Computed values

We ran r2SCAN on Zr$_6$Co$_{16}$Si$_7$ (Fm$\bar{3}$m, #225) (remark: metallic, and in good metals electrons carry most of the heat) and found that its Pugh ratio (K/G) is 1.63, its longitudinal speed of sound is 6.81 km s⁻¹, its transverse sound velocity is 3.96 km s⁻¹, its mean sound speed is 4.39 km s⁻¹, its Debye temperature θ$_D$ is 560 K and its minimal lattice thermal conductivity (k$_{min}$) is 1.5 W/(m K).